Relaxed structures from a DFT study of these cases:
- a regular Si-Si bond with added H and NH2 near the interface of nitrided SiO2 on Si(001)
- a regular Si-Si bond near the interface of nitrided SiO2 on Si(001)

They can include metastable forms and reference structures, such as a clean host or a free molecule. Learned potentials proposed many of the starting structures, and made any amorphous part.

A periodic cell (H8N10O79Si169), relaxed in r2SCAN:
266
Lattice="12.1738 0 0 0 12.1738 0 0.1774 0.0424 29.7856" pbc="T T T"
O 0.749 5.768 0.128
O 4.861 9.843 0.165
O 7.218 2.589 0.305
Si 10.697 11.716 0.337
Si 1.614 0.284 0.371
Si 4.037 5.378 0.549
Si 8.767 3.045 0.559
O 1.291 3.41 0.643
Si 10.768 7.88 0.599
Si 6.36 10.361 0.606
Si 5.784 1.91 0.664
Si 8.49 6.992 0.734
Si 3.415 9.275 0.721
Si 0.078 6.337 1.556
Si 9.795 1.255 1.734
Si 1.416 2.206 1.747
Si 10.944 9.872 1.815
Si 4.859 3.66 1.9
Si 8.617 4.959 1.888
Si 3.761 7.286 1.872
Si 7.351 8.642 1.905
Si 6.106 0.031 1.999
Si 2.421 10.931 1.968
Si 11.649 1.834 3.1
Si 10.567 5.434 3.09
Si 1.844 6.748 3.121
Si 8.031 0.608 3.215
Si 3.085 2.964 3.248
Si 6.743 4.316 3.196
Si 5.561 7.911 3.241
Si 9.168 9.278 3.25
Si 0.599 10.295 3.248
Si 4.245 11.633 3.297
Si 9.865 7.319 4.447
Si 0.041 0.019 4.53
Si 7.385 2.466 4.53
Si 11.064 3.641 4.521
Si 2.437 4.876 4.484
Si 6.155 6.098 4.598
Si 1.258 8.498 4.586
Si 4.903 9.752 4.569
Si 3.707 1.238 4.683
Si 8.582 11.022 4.662
Si 1.844 0.615 5.95
Si 5.581 1.847 5.942
Si 9.216 3.068 5.886
Si 0.672 4.266 5.912
Si 4.279 5.479 5.879
Si 8.035 6.711 5.867
Si 11.611 7.906 5.922
Si 3.092 9.126 5.927
Si 6.727 10.37 5.941
Si 10.435 11.604 5.96
Si 6.147 0.015 7.307
Si 9.812 1.258 7.286
Si 1.271 2.458 7.296
Si 4.922 3.673 7.267
Si 8.611 4.894 7.258
Si 0.059 6.086 7.279
Si 3.702 7.293 7.274
Si 7.385 8.523 7.252
Si 11.029 9.744 7.285
Si 2.482 10.954 7.281
Si 7.993 0.615 8.636
Si 3.108 3.054 8.647
Si 6.759 4.287 8.606
Si 10.419 5.496 8.645
Si 1.887 6.687 8.65
Si 5.549 7.905 8.613
Si 9.193 9.138 8.634
Si 0.682 10.336 8.65
Si 4.306 11.576 8.642
Si 11.626 1.858 8.657
Si 3.696 1.224 10.004
Si 7.379 2.453 9.961
Si 11.038 3.688 10.011
Si 2.524 4.878 10.033
Si 6.148 6.091 9.993
Si 9.796 7.316 10.009
Si 1.283 8.509 10.012
Si 4.924 9.735 9.979
Si 8.592 10.958 9.998
Si 0.072 12.179 9.982
Si 5.551 1.838 11.308
Si 9.2 3.073 11.328
Si 6.749 10.342 11.336
Si 10.435 11.561 11.338
Si 1.873 0.605 11.374
Si 0.694 4.266 11.384
Si 4.35 5.512 11.411
Si 7.966 6.671 11.357
Si 11.623 7.931 11.371
Si 3.11 9.114 11.369
Si 9.852 1.246 12.637
Si 5.023 3.652 12.704
Si 8.585 4.853 12.739
Si 12.247 6.107 12.718
Si 7.32 8.489 12.687
Si 11.012 9.758 12.743
Si 2.451 10.925 12.721
Si 6.13 12.186 12.662
Si 1.303 2.433 12.75
Si 3.727 7.346 12.807
Si 8.009 0.655 13.918
Si 3.209 3.041 14.023
Si 9.146 9.078 14.007
Si 4.29 11.546 14.02
Si 11.621 1.825 14.093
Si 10.44 5.443 14.057
Si 1.85 6.731 14.123
Si 6.818 4.197 14.161
Si 5.575 7.947 14.187
Si 0.644 10.343 14.161
Si 8.444 10.947 15.214
Si 2.579 4.861 15.349
Si 3.787 1.204 15.374
Si 9.785 7.256 15.362
Si 7.548 2.354 15.485
Si 11.08 3.68 15.469
Si 6.178 6.024 15.504
Si 4.947 9.858 15.53
Si 12.217 12.191 15.514
Si 1.191 8.511 15.578
H 9.487 0.935 16.546
Si 5.794 1.271 16.618
Si 10.145 11.717 16.555
Si 1.887 0.923 16.737
Si 0.936 3.898 16.664
Si 4.193 5.826 16.745
Si 7.928 6.964 16.727
Si 6.59 11.195 16.668
Si 3.181 8.888 16.798
Si 11.382 8.051 16.858
H 10.811 9.431 16.873
Si 9.504 2.78 16.955
O 3.719 7.363 17.042
O 7.269 8.494 17.011
O 1.508 2.45 17.216
H 5.569 1.754 18.007
N 10.797 2.13 17.972
O 0.733 4.88 17.956
O 2.296 12.173 18.034
O 8.604 3.595 18.134
N 9.94 11.255 18.23
O 4.223 5.178 18.25
N 7.168 10.813 18.335
N 3.001 9.507 18.434
O 0.398 10.455 18.392
H 10.696 1.277 18.504
Si 7.037 9.103 18.515
H 11.253 2.812 18.57
Si 1.936 10.8 18.822
Si 8.369 6.662 19.022
O 5.556 8.733 19.012
Si 8.449 11.712 19.046
O 8.21 1.173 19.15
Si 11.159 7.465 19.234
Si 11.181 10.547 19.221
O 8.103 8.262 19.424
Si 8.253 2.786 19.507
Si 0.822 5.227 19.529
O 7.12 5.799 19.566
Si 4.062 8.759 19.6
N 9.922 6.21 19.664
O 0.397 6.79 19.717
Si 3.78 5.619 19.755
O 3.672 7.224 19.948
O 6.784 3.244 20.054
O 2.314 4.997 20.096
N 10.941 9.007 20.064
O 11.844 4.334 20.252
O 1.937 11.024 20.423
O 11.295 11.715 20.365
Si 6.492 4.746 20.613
O 8.703 11.246 20.584
Si 10.331 4.81 20.688
O 4.901 4.985 20.74
N 9.337 3.329 20.776
O 4.048 9.648 20.962
Si 10.044 11.703 21.404
Si 2.904 10.579 21.642
Si 10.701 9.019 21.797
O 7.321 5.041 21.978
O 9.821 0.931 22.076
O 10.489 5.357 22.227
Si 9.271 2.425 22.29
O 9.401 8.184 22.264
O 3.45 11.946 22.304
O 10.423 10.511 22.4
O 12.01 8.498 22.597
O 2.163 9.692 22.76
O 7.812 2.249 23.014
O 5.827 0.501 23.087
O 10.339 3.035 23.324
Si 7.026 5.669 23.434
Si 10.97 4.503 23.523
O 5.429 5.552 23.504
Si 4.288 0.316 23.562
O 0.403 4.432 23.607
O 7.416 7.232 23.605
Si 0.935 9.114 23.617
Si 8.73 8.179 23.751
Si 6.968 1.237 23.979
O 2.874 5.244 24.012
O 3.835 1.771 24.155
O 8.381 9.67 24.308
O 7.922 0.097 24.564
O 7.767 4.782 24.57
O 1.399 7.915 24.595
O 0.369 10.297 24.551
Si 1.549 4.638 24.718
Si 4.342 5.436 24.659
H 9.663 7.557 24.683
O 4.138 11.391 24.742
O 10.354 5.056 24.907
O 10.289 11.467 25.078
O 6.17 1.966 25.23
Si 8.732 11.017 25.152
Si 4.611 2.459 25.436
O 4.635 4.08 25.498
O 4.477 6.789 25.535
O 1.859 3.291 25.55
Si 8.969 4.645 25.653
Si 11.66 10.928 25.733
O 1.069 5.651 25.86
O 5.346 9.384 25.898
Si 0.874 7.224 25.963
Si 4.344 10.648 26.147
O 11.478 7.436 26.238
O 9.06 3.145 26.255
Si 5.245 7.861 26.481
O 0.356 12.056 26.491
O 2.962 10.001 26.718
O 8.364 10.778 26.705
O 6.723 7.347 26.806
N 3.76 2.04 26.897
O 8.719 5.657 26.867
O 11.247 9.883 26.888
Si 2.278 2.931 27.077
O 1.684 7.775 27.234
O 4.846 11.744 27.248
O 9.195 8.207 27.264
Si 10.794 8.412 27.323
O 10.793 1.483 27.478
Si 8.135 7.011 27.496
Si 9.394 2.267 27.586
O 1.146 2.023 27.746
Si 2.849 8.739 27.74
Si 12.239 0.842 27.767
H 7.263 1.352 27.798
O 4.283 7.965 27.784
N 8.228 1.053 27.856
Si 4.204 0.843 28.047
O 2.334 4.247 28.047
Si 8.439 11.554 28.124
O 9.54 3.313 28.835
O 11.336 8.11 28.802
O 9.86 11.325 28.898
O 2.944 0.407 28.971
O 5.344 1.479 29.005
O 7.29 10.851 29.022
O 7.922 6.793 29.069
H 5.12 5.617 29.172
O 2.543 9.19 29.248
N 0.21 0.101 29.347
Si 2.093 4.699 29.604

A periodic cell (H8N10O79Si169), relaxed in r2SCAN:
266
Lattice="12.1738 0 0 0 12.1738 0 0.1774 0.0424 29.7856" pbc="T T T"
O 0.749 5.769 0.128
O 4.861 9.843 0.166
O 7.218 2.589 0.307
Si 10.697 11.716 0.338
Si 1.614 0.285 0.371
Si 4.037 5.379 0.55
Si 8.768 3.045 0.56
O 1.291 3.411 0.645
Si 10.768 7.88 0.599
Si 6.36 10.361 0.607
Si 5.784 1.911 0.665
Si 8.489 6.992 0.735
Si 3.414 9.275 0.722
Si 0.078 6.337 1.556
Si 9.795 1.254 1.736
Si 1.416 2.205 1.747
Si 10.945 9.871 1.815
Si 4.859 3.661 1.901
Si 8.617 4.96 1.889
Si 3.761 7.286 1.872
Si 7.351 8.643 1.906
Si 6.106 0.031 1.999
Si 2.421 10.932 1.969
Si 11.649 1.833 3.101
Si 10.568 5.433 3.09
Si 1.844 6.748 3.122
Si 8.031 0.607 3.215
Si 3.086 2.964 3.249
Si 6.744 4.315 3.197
Si 5.561 7.911 3.242
Si 0.599 10.295 3.248
Si 9.169 9.278 3.25
Si 4.245 11.633 3.298
Si 9.865 7.319 4.447
Si 0.041 0.019 4.531
Si 7.385 2.465 4.53
Si 11.064 3.64 4.521
Si 2.438 4.876 4.485
Si 6.156 6.098 4.599
Si 1.258 8.498 4.587
Si 4.903 9.751 4.569
Si 3.707 1.238 4.684
Si 8.583 11.021 4.662
Si 5.582 1.846 5.943
Si 9.216 3.066 5.886
Si 0.672 4.265 5.912
Si 4.28 5.478 5.88
Si 8.036 6.71 5.867
Si 11.612 7.905 5.923
Si 3.093 9.125 5.928
Si 6.728 10.369 5.941
Si 1.845 0.614 5.95
Si 10.436 11.602 5.96
Si 6.147 0.013 7.307
Si 9.813 1.256 7.286
Si 1.272 2.457 7.296
Si 4.924 3.673 7.268
Si 8.611 4.893 7.258
Si 0.06 6.085 7.28
Si 3.703 7.292 7.275
Si 7.386 8.522 7.252
Si 11.029 9.742 7.286
Si 2.483 10.953 7.282
Si 7.993 0.613 8.636
Si 3.109 3.053 8.647
Si 6.76 4.287 8.608
Si 10.419 5.494 8.644
Si 1.889 6.685 8.65
Si 5.55 7.904 8.613
Si 9.193 9.136 8.635
Si 0.682 10.334 8.65
Si 4.308 11.574 8.643
Si 11.626 1.856 8.657
Si 3.698 1.222 10.002
Si 7.379 2.451 9.961
Si 11.038 3.687 10.009
Si 2.526 4.877 10.033
Si 6.149 6.093 9.995
Si 9.796 7.313 10.009
Si 1.284 8.508 10.012
Si 4.926 9.732 9.981
Si 8.591 10.956 9.999
Si 0.071 12.177 9.981
Si 5.551 1.837 11.309
Si 9.2 3.072 11.326
Si 6.749 10.342 11.34
Si 10.434 11.559 11.338
Si 1.876 0.6 11.37
Si 0.694 4.264 11.381
Si 4.353 5.51 11.413
Si 7.966 6.674 11.361
Si 11.624 7.927 11.369
Si 3.112 9.107 11.37
Si 9.849 1.244 12.636
Si 1.307 2.429 12.743
Si 5.029 3.652 12.707
Si 8.581 4.851 12.737
Si 0.075 6.104 12.716
Si 7.322 8.493 12.694
Si 11.009 9.751 12.74
Si 2.456 10.92 12.717
Si 6.129 12.187 12.665
Si 3.728 7.34 12.813
Si 8.005 0.667 13.922
Si 3.208 3.041 14.018
Si 10.437 5.445 14.047
Si 9.147 9.083 14.018
Si 4.289 11.543 14.023
Si 11.627 1.814 14.083
Si 1.851 6.716 14.129
Si 0.652 10.316 14.148
Si 6.821 4.194 14.171
Si 5.575 7.946 14.191
Si 8.446 10.964 15.218
Si 3.792 1.211 15.369
Si 11.07 3.673 15.448
Si 2.574 4.844 15.36
Si 9.783 7.252 15.364
Si 7.552 2.354 15.505
Si 6.178 6.023 15.508
Si 4.949 9.858 15.534
Si 12.231 12.164 15.487
Si 1.193 8.497 15.58
H 9.604 0.982 16.497
Si 5.789 1.275 16.624
Si 10.159 11.715 16.558
Si 1.892 0.907 16.717
Si 0.911 3.891 16.665
Si 4.192 5.819 16.748
Si 7.926 6.965 16.733
Si 6.59 11.2 16.675
Si 3.183 8.882 16.798
Si 11.382 8.046 16.859
H 10.817 9.428 16.863
Si 9.516 2.791 16.97
O 3.719 7.357 17.04
O 7.271 8.497 17.011
O 1.419 2.409 17.214
H 11.401 1.528 17.869
H 5.55 1.757 18.011
O 0.73 4.873 17.958
O 2.3 12.164 18.017
N 10.668 2.164 18.141
O 8.633 3.615 18.146
N 9.936 11.248 18.221
O 4.22 5.172 18.253
N 7.171 10.818 18.335
N 3 9.501 18.433
O 0.397 10.457 18.387
Si 7.04 9.111 18.515
H 11.051 2.815 18.816
Si 1.936 10.796 18.816
Si 8.366 6.671 19.029
O 5.557 8.738 19.009
Si 8.454 11.731 19.04
O 8.146 1.175 19.146
Si 11.156 7.469 19.238
Si 11.18 10.556 19.218
O 8.105 8.272 19.425
Si 8.261 2.781 19.506
Si 0.816 5.226 19.53
O 7.11 5.819 19.573
Si 4.064 8.757 19.6
N 9.918 6.218 19.673
O 0.395 6.791 19.713
Si 3.778 5.616 19.758
O 3.675 7.222 19.946
O 6.791 3.258 20.041
O 2.308 4.998 20.097
N 10.941 9.012 20.061
O 11.835 4.342 20.261
O 1.944 11.03 20.415
O 11.312 11.709 20.368
Si 6.492 4.751 20.611
O 8.715 11.265 20.576
Si 10.322 4.821 20.7
O 4.898 4.982 20.742
N 9.333 3.338 20.786
O 4.047 9.647 20.962
Si 10.057 11.716 21.398
Si 2.904 10.581 21.638
Si 10.697 9.028 21.794
O 7.319 5.043 21.979
O 9.837 0.941 22.078
O 10.484 5.367 22.238
Si 9.273 2.429 22.294
O 9.397 8.191 22.261
O 3.45 11.947 22.303
O 10.418 10.519 22.399
O 12.004 8.503 22.596
O 2.157 9.696 22.754
O 7.813 2.245 23.015
O 5.827 0.499 23.09
O 10.333 3.043 23.334
Si 7.026 5.671 23.435
Si 10.966 4.509 23.532
O 5.429 5.555 23.507
Si 4.287 0.317 23.561
O 0.401 4.438 23.61
O 7.417 7.233 23.607
Si 0.931 9.117 23.614
Si 8.731 8.181 23.749
Si 6.968 1.236 23.98
O 2.873 5.244 24.012
O 3.835 1.772 24.155
O 8.381 9.67 24.311
O 7.921 0.097 24.569
O 7.767 4.782 24.57
O 1.398 7.917 24.59
O 0.37 10.298 24.553
Si 1.548 4.64 24.72
Si 4.341 5.437 24.661
H 9.668 7.559 24.677
O 4.133 11.393 24.743
O 10.354 5.061 24.918
O 10.289 11.468 25.08
O 6.169 1.967 25.23
Si 8.733 11.017 25.154
Si 4.61 2.459 25.436
O 4.634 4.081 25.499
O 4.474 6.789 25.539
O 1.857 3.293 25.552
Si 8.967 4.647 25.657
Si 11.66 10.929 25.735
O 1.072 5.654 25.862
O 5.342 9.385 25.897
Si 0.874 7.229 25.96
Si 4.342 10.651 26.147
O 11.478 7.439 26.234
O 9.058 3.146 26.258
Si 5.242 7.863 26.482
O 0.356 12.057 26.493
O 2.961 10.007 26.722
O 8.365 10.777 26.707
O 6.72 7.351 26.809
N 3.759 2.041 26.897
O 8.711 5.655 26.872
O 11.248 9.885 26.891
Si 2.278 2.932 27.077
O 1.682 7.781 27.232
O 4.847 11.746 27.248
O 9.194 8.206 27.263
Si 10.794 8.412 27.322
O 10.792 1.483 27.48
Si 8.132 7.013 27.497
Si 9.393 2.267 27.588
O 1.145 2.024 27.748
Si 2.847 8.742 27.741
Si 12.239 0.843 27.768
H 7.262 1.351 27.799
O 4.28 7.968 27.785
N 8.228 1.053 27.858
Si 4.204 0.845 28.046
O 2.335 4.247 28.048
Si 8.439 11.553 28.126
O 9.54 3.313 28.837
O 11.335 8.108 28.8
O 9.859 11.325 28.901
O 2.945 0.407 28.971
O 5.343 1.481 29.006
O 7.29 10.851 29.023
O 7.921 6.798 29.071
H 5.121 5.619 29.173
N 0.21 0.101 29.348
O 2.541 9.19 29.25
Si 2.093 4.699 29.605

A periodic cell (H8N10O79Si169), relaxed in r2SCAN:
266
Lattice="12.1738 0 0 0 12.1738 0 0.1774 0.0424 29.7856" pbc="T T T"
O 0.746 5.767 0.131
O 4.858 9.851 0.169
O 7.213 2.592 0.299
Si 10.694 11.725 0.338
Si 1.608 0.288 0.371
Si 4.036 5.385 0.549
Si 8.761 3.05 0.551
O 1.297 3.408 0.634
Si 10.773 7.879 0.596
Si 6.356 10.368 0.61
Si 5.78 1.913 0.663
Si 8.491 6.996 0.726
Si 3.414 9.278 0.726
Si 0.076 6.338 1.559
Si 9.79 1.264 1.732
Si 1.412 2.211 1.745
Si 10.942 9.877 1.806
Si 4.854 3.665 1.898
Si 8.611 4.965 1.882
Si 3.758 7.291 1.874
Si 7.347 8.645 1.896
Si 6.102 0.039 2.001
Si 2.416 10.937 1.966
Si 11.642 1.847 3.096
Si 10.56 5.44 3.086
Si 1.839 6.756 3.121
Si 8.025 0.621 3.213
Si 3.079 2.973 3.247
Si 6.737 4.326 3.192
Si 5.558 7.921 3.239
Si 9.162 9.288 3.238
Si 0.592 10.305 3.244
Si 4.238 11.645 3.297
Si 9.853 7.33 4.435
Si 0.034 0.031 4.524
Si 7.377 2.478 4.529
Si 11.055 3.651 4.519
Si 2.43 4.886 4.483
Si 6.147 6.108 4.595
Si 1.249 8.508 4.581
Si 4.895 9.763 4.564
Si 3.7 1.25 4.685
Si 8.577 11.032 4.653
Si 1.834 0.625 5.947
Si 5.573 1.867 5.945
Si 9.205 3.082 5.884
Si 0.661 4.28 5.908
Si 4.269 5.493 5.878
Si 8.027 6.725 5.86
Si 11.595 7.923 5.908
Si 3.083 9.138 5.921
Si 6.72 10.386 5.932
Si 10.427 11.62 5.951
Si 7.377 8.54 7.24
Si 6.138 0.029 7.301
Si 9.802 1.272 7.279
Si 1.26 2.471 7.289
Si 4.914 3.696 7.273
Si 8.598 4.91 7.253
Si 12.209 6.106 7.263
Si 3.688 7.308 7.27
Si 11.018 9.761 7.274
Si 2.47 10.962 7.279
Si 7.982 0.634 8.63
Si 3.093 3.072 8.642
Si 6.751 4.32 8.616
Si 10.403 5.515 8.636
Si 1.855 6.713 8.629
Si 5.542 7.926 8.6
Si 9.182 9.162 8.622
Si 0.665 10.347 8.648
Si 4.296 11.587 8.634
Si 11.615 1.873 8.65
Si 12.231 0.02 9.975
Si 3.682 1.235 9.991
Si 7.365 2.472 9.954
Si 11.022 3.707 9.998
Si 2.479 4.907 10.003
Si 6.145 6.138 10.003
Si 9.783 7.342 9.994
Si 1.261 8.522 10.017
Si 4.92 9.746 9.972
Si 8.579 10.978 9.991
Si 5.533 1.853 11.294
Si 9.186 3.099 11.315
Si 6.739 10.368 11.334
Si 10.42 11.58 11.332
Si 1.863 0.612 11.364
Si 0.67 4.278 11.379
Si 4.298 5.563 11.356
Si 7.967 6.748 11.375
Si 11.597 7.93 11.376
Si 3.103 9.127 11.356
Si 9.829 1.267 12.627
Si 4.934 3.699 12.611
Si 6.114 0.03 12.662
Si 1.277 2.434 12.737
Si 8.563 4.896 12.705
Si 12.21 6.099 12.733
Si 7.347 8.575 12.744
Si 10.995 9.769 12.731
Si 2.462 10.934 12.707
Si 3.713 7.367 12.804
Si 7.972 0.731 13.912
Si 3.181 3.056 13.993
Si 6.698 4.313 14.014
Si 4.283 11.568 14.031
Si 11.609 1.801 14.085
Si 10.393 5.436 14.082
Si 1.835 6.723 14.12
Si 9.165 9.223 14.104
Si 0.661 10.287 14.109
Si 5.562 8.003 14.184
Si 7.361 2.518 15.322
Si 2.537 4.841 15.345
Si 3.793 1.25 15.365
Si 9.785 7.3 15.358
Si 8.575 11.185 15.358
Si 10.967 3.614 15.486
Si 6.149 6.068 15.464
Si 4.975 9.904 15.549
Si 0.101 12.109 15.452
Si 1.2 8.497 15.578
Si 5.786 1.324 16.605
Si 0.861 3.875 16.639
Si 1.895 0.887 16.676
Si 4.173 5.825 16.719
Si 7.925 6.965 16.701
Si 6.633 11.251 16.711
Si 9.221 2.541 16.777
Si 3.199 8.898 16.793
Si 10.322 11.911 16.783
H 8.548 1.096 16.88
Si 11.397 8.033 16.874
H 10.848 9.414 16.899
O 3.711 7.362 17.028
O 7.25 8.482 17.01
O 1.321 2.366 17.192
H 11.602 1.776 17.412
N 10.646 1.439 17.528
O 0.734 4.846 17.944
H 5.587 1.874 17.975
O 2.293 12.144 17.984
O 8.768 3.333 18.173
O 4.228 5.168 18.22
N 9.933 11.112 18.291
N 3.009 9.492 18.439
O 0.405 10.428 18.438
N 7.149 10.786 18.384
H 10.517 1.341 18.534
Si 7.024 9.068 18.52
Si 1.951 10.791 18.818
Si 8.389 6.625 18.996
O 5.551 8.681 19.027
Si 8.463 11.597 19.129
Si 11.182 7.411 19.252
Si 11.198 10.474 19.286
O 8.284 1.053 19.367
O 8.1 8.215 19.416
Si 0.832 5.166 19.522
O 7.154 5.719 19.503
Si 8.293 2.675 19.579
Si 4.053 8.723 19.606
Si 3.788 5.584 19.732
N 9.934 6.157 19.658
O 0.417 6.73 19.727
O 3.657 7.186 19.944
O 6.821 3.192 20.05
O 2.333 4.934 20.07
N 10.981 8.936 20.118
O 11.861 4.277 20.254
O 1.979 11.056 20.412
O 11.297 11.666 20.412
Si 6.517 4.704 20.58
Si 10.352 4.754 20.688
O 4.926 4.947 20.697
O 8.729 11.085 20.655
N 9.373 3.264 20.814
O 4.038 9.61 20.971
Si 10.053 11.62 21.463
Si 2.919 10.579 21.638
Si 10.741 8.948 21.849
O 7.334 5.033 21.945
O 9.799 0.851 22.126
O 10.503 5.308 22.225
Si 9.306 2.367 22.331
O 9.429 8.129 22.306
O 3.487 11.938 22.3
O 10.485 10.444 22.457
O 12.043 8.422 22.655
O 2.148 9.715 22.753
O 5.849 0.495 23.104
O 7.843 2.237 23.058
O 10.395 2.978 23.341
Si 7.031 5.653 23.404
Si 10.996 4.463 23.522
O 5.437 5.505 23.483
Si 4.306 0.311 23.566
O 0.43 4.414 23.595
O 7.387 7.225 23.578
Si 0.965 9.098 23.643
Si 8.714 8.147 23.771
Si 6.985 1.224 24.008
O 2.89 5.242 24.018
O 3.852 1.767 24.157
O 8.385 9.647 24.317
O 7.791 4.784 24.542
O 7.928 0.075 24.59
O 1.484 7.92 24.62
O 0.382 10.266 24.584
Si 1.564 4.631 24.715
Si 4.363 5.424 24.655
H 9.601 7.501 24.731
O 4.136 11.388 24.746
O 10.377 5.025 24.901
O 10.295 11.437 25.091
Si 8.738 10.99 25.168
O 6.178 1.952 25.253
Si 4.619 2.452 25.445
O 4.649 4.074 25.506
O 4.519 6.782 25.518
O 1.873 3.287 25.55
Si 8.981 4.638 25.638
O 1.062 5.643 25.848
Si 11.672 10.918 25.753
O 5.357 9.386 25.891
Si 0.909 7.221 25.964
Si 4.346 10.641 26.148
O 9.051 3.138 26.245
O 11.514 7.473 26.21
Si 5.27 7.86 26.469
O 0.362 12.066 26.488
O 2.969 9.981 26.715
O 8.368 10.755 26.72
O 8.735 5.654 26.849
O 6.753 7.361 26.79
N 3.761 2.035 26.901
O 11.27 9.897 26.933
Si 2.283 2.932 27.079
O 1.714 7.736 27.253
O 9.226 8.2 27.262
Si 10.824 8.411 27.326
O 4.84 11.736 27.252
O 10.79 1.484 27.474
Si 8.159 7.01 27.484
Si 9.389 2.265 27.579
O 1.143 2.032 27.748
Si 2.87 8.72 27.742
Si 12.239 0.849 27.766
N 8.225 1.049 27.845
H 7.259 1.346 27.777
O 4.31 7.957 27.776
Si 4.2 0.838 28.05
O 2.34 4.252 28.044
Si 8.436 11.552 28.128
O 9.531 3.313 28.826
O 11.359 8.077 28.799
O 9.853 11.332 28.906
O 2.937 0.407 28.97
O 5.34 1.473 29.008
O 7.282 10.86 29.026
O 7.937 6.789 29.055
H 5.123 5.626 29.175
O 2.555 9.18 29.245
N 0.206 0.108 29.346
Si 2.094 4.703 29.601
